Within r²SCAN, YNbB$_{4}$ (No. 191) is found to have a real part of the dielectric function at 633 nm of 2.3 and an imaginary dielectric function ε$_{2}$(633 nm) of 22. Within r²SCAN+rVV10, Sr$_{2}$RhSi (No. 160) is found to have a real part of the dielectric function at 633 nm of -6.9 and an imaginary dielectric function ε$_{2}$(633 nm) of 7.4. Ti$_{6}$In$_{2}$C (No. 225) was studied in r²SCAN, where its real part of the dielectric function at 633 nm equals 5.6 and its imaginary dielectric function ε$_{2}$(633 nm) equals 25. Y$_{4}$Mg$_{3}$Ir$_{2}$ (No. 10) was studied in r²SCAN, where its real part of the dielectric function at 633 nm equals -4.3 and its imaginary dielectric function ε$_{2}$(633 nm) equals 17. Nb2Se3 (C2/m) was studied in r²SCAN+rVV10, where its real part of the dielectric function at 633 nm equals 6.9 and its imaginary dielectric function ε$_{2}$(633 nm) equals 13. Within r²SCAN, Sc$_{3}$Si$_{2}$ (No. 127) is found to have a real part of the dielectric function at 633 nm of 8.0 and an imaginary dielectric function ε$_{2}$(633 nm) of 17. Within r²SCAN, Ca$_{3}$YB$_{24}$ (No. 65) is found to have a real part of the dielectric function at 633 nm of 7.1 and an imaginary dielectric function ε$_{2}$(633 nm) of 0.45. Sc$_{12}$Ni$_{6}$Te (No. 204) was studied in r²SCAN, where its real part of the dielectric function at 633 nm equals 5.0 and its imaginary dielectric function ε$_{2}$(633 nm) equals 20. Within r²SCAN, MgCu$_{2}$Al (No. 225) is found to have a real part of the dielectric function at 633 nm of 9.2 and an imaginary dielectric function ε$_{2}$(633 nm) of 35. Within r²SCAN, La2MgPd3Sn4 (P-4m2) is found to have a real part of the dielectric function at 633 nm of -1.5 and an imaginary dielectric function ε$_{2}$(633 nm) of 16. Sc4AsSe2S (P2/m) was studied in r²SCAN, where its real part of the dielectric function at 633 nm equals -0.06 and its imaginary dielectric function ε$_{2}$(633 nm) equals 3.7. Within r²SCAN+rVV10, Y6Rh2Te3S (C2/m) is found to have a real part of the dielectric function at 633 nm of 10 and an imaginary dielectric function ε$_{2}$(633 nm) of 4.8. Within r²SCAN+rVV10, RbCuZrTe2S (Cmcm, No. 63) is found to have a real part of the dielectric function at 633 nm of 13 and an imaginary dielectric function ε$_{2}$(633 nm) of 6.4. Within r²SCAN, BaAu$_{4}$ (No. 12) is found to have a real part of the dielectric function at 633 nm of -0.70 and an imaginary dielectric function ε$_{2}$(633 nm) of 16. Hf$_{2}$NbCo$_{2}$ (No. 71) was studied in r²SCAN, where its real part of the dielectric function at 633 nm equals -3.4 and its imaginary dielectric function ε$_{2}$(633 nm) equals 29. Within r²SCAN, MnRh$_{2}$Cu (No. 123) is found to have a real part of the dielectric function at 633 nm of -3.4 and an imaginary dielectric function ε$_{2}$(633 nm) of 28. Within r²SCAN, Ni$_{5}$Pd$_{4}$ (No. 139) is found to have a real part of the dielectric function at 633 nm of -17 and an imaginary dielectric function ε$_{2}$(633 nm) of 19. TiNbCAs (No. 187) was studied in r²SCAN, where its real part of the dielectric function at 633 nm equals 1.4 and its imaginary dielectric function ε$_{2}$(633 nm) equals 22. Within r²SCAN, SrCuP (No. 194) is found to have a real part of the dielectric function at 633 nm of 20 and an imaginary dielectric function ε$_{2}$(633 nm) of 7.0. Sc3NiSi2 (Pnma) was studied in r²SCAN, where its real part of the dielectric function at 633 nm equals -0.35 and its imaginary dielectric function ε$_{2}$(633 nm) equals 15. Within r²SCAN, Re$_{2}$P (No. 62) is found to have a real part of the dielectric function at 633 nm of 19 and an imaginary dielectric function ε$_{2}$(633 nm) of 25. Sc$_{6}$SiBi$_{2}$ (No. 189) was studied in r²SCAN, where its real part of the dielectric function at 633 nm equals 3.2 and its imaginary dielectric function ε$_{2}$(633 nm) equals 14. Within r²SCAN, C15 LaRu2 (Fd-3m) is found to have a real part of the dielectric function at 633 nm of -17 and an imaginary dielectric function ε$_{2}$(633 nm) of 30. Within r²SCAN, Ti$_{2}$Co$_{2}$Sn (No. 166) is found to have a real part of the dielectric function at 633 nm of 6.2 and an imaginary dielectric function ε$_{2}$(633 nm) of 27. Within r²SCAN, Ba$_{6}$Cd$_{2}$In (No. 69) is found to have a real part of the dielectric function at 633 nm of -6.6 and an imaginary dielectric function ε$_{2}$(633 nm) of 9.2. Within r²SCAN, Pt3Cu3In2 (Pmmm) is found to have a real part of the dielectric function at 633 nm of -8.1 and an imaginary dielectric function ε$_{2}$(633 nm) of 17. PdAg5Au4 (P4/mmm) was studied in r²SCAN, where its real part of the dielectric function at 633 nm equals -14 and its imaginary dielectric function ε$_{2}$(633 nm) equals 6.4. Mg$_{3}$Zr$_{5}$ (No. 25) was studied in r²SCAN, where its real part of the dielectric function at 633 nm equals -6.8 and its imaginary dielectric function ε$_{2}$(633 nm) equals 24. Within r²SCAN, W$_{2}$RuIr$_{5}$ (No. 38) is found to have a real part of the dielectric function at 633 nm of 16 and an imaginary dielectric function ε$_{2}$(633 nm) of 33. Within r²SCAN+rVV10, Pd$_{2}$Te$_{3}$ (No. 166) is found to have a real part of the dielectric function at 633 nm of -23 and an imaginary dielectric function ε$_{2}$(633 nm) of 16. Within r²SCAN, Ca12Au6Al (Im-3) is found to have a real part of the dielectric function at 633 nm of -6.9 and an imaginary dielectric function ε$_{2}$(633 nm) of 10. Within r²SCAN, TaIr$_{2}$Zn (No. 139) is found to have a real part of the dielectric function at 633 nm of 17 and an imaginary dielectric function ε$_{2}$(633 nm) of 18.